HSE06 on r²SCAN geometries gives a Ga atom (bonded to 5 O; to 4 O without the defect; 3.71 Å from the defect) at an O vacancy holding one H (charge +1; as H on metal; the missing O was bonded to 2 Ga and 1 Zn; nearest metals Zn at 2.0 Å, Ga at 2.5 Å, Ga at 3.3 Å, In at 3.6 Å and In at 3.7 Å) in low-density non-crystalline InGaZnO4 (mass density 4.75 g/cm³) (remark: such values missed their lab check; a learned potential made the glass; includes a lasting rearrangement of the glass; the sign means little, as η is near 1) a quadrupole coupling C_Q of ⁷¹Ga of -21.6 MHz.